DFT results

Within r2SCAN+rVV10 on r2SCAN geometries, an extra La atom in amorphous WO3 (charge +3, mean over cells) (remark: not checked against measurements; a learned potential made the glass; may be too low, as a lower state was found; a lower path may be missing) is found to have an Em for migration 10 Å away from the lowest-energy site of 2.35 eV.

The etch step (*CH2)(*O)2SiF + CH3F(g) → (*CH2)(*O)SiF2 + *OCH3 (CH3F breaking the Si-O back bond; CH2 in place of one of the site's O neighbours) on α-cristobalite SiO2(101) with 4.9 single silanols per nm² (1.63 nm² cell) was studied in transition-state theory on rev-vdW-DF2//r2SCAN+rVV10 (remark: r2SCAN+rVV10 missed its lab check on barriers; a lower path may exist), where its log base 10 of the number of barrier crossings per second per open site from the gas at 25 °C and 1 Torr equals -46.3, its log base 10 of the number of barrier crossings per second per open site from the gas at 250 °C and 1 Torr equals -25.8, its log base 10 of the number of barrier crossings per second per open site from the gas at 600 °C and 1 Torr equals -14.7, its log10 of the forward rate constant (s⁻¹) at 25 °C, starting from the adsorbed reactant equals -42.2, its log10 of the forward rate constant (s⁻¹) at 250 °C, starting from the adsorbed reactant equals -19.4 and its log10 of the forward rate constant (s⁻¹) at 600 °C, starting from the adsorbed reactant equals -7.2.